zero-bias (short-circuit) FE-Hf0.5Zr0.5O2(001) (Pca2_1) capacitor with two SrO-terminated SrVO3(001) contacts, 8 cation planes thick, ordered alloy, cubic perovskite SrVO3 strained to fit the film, abrupt single-domain model, polarization counted from cubic fluorite by spin-polarized r²SCAN+rVV10 on geometries relaxed without spin (remark: the same calculation in HSE06 missed its lab check; the electrode is strained by up to 6.8%; sensitive to spin) => hole barrier (interface that the polarization points toward) 2.05 eV